Within v2-sregTM, a PdAgZn2(1 1 0) slab (space group #123) (8.0 Å thick film) is found to have a work function φ of 4.52 eV.
AuAgIn (space group #107) was studied in MVS, where its electronic density of states near the Fermi level (within about 0.2 eV) equals 0.287 states/eV per atom and its average Fermi velocity equals 12.11 10⁵ m/s.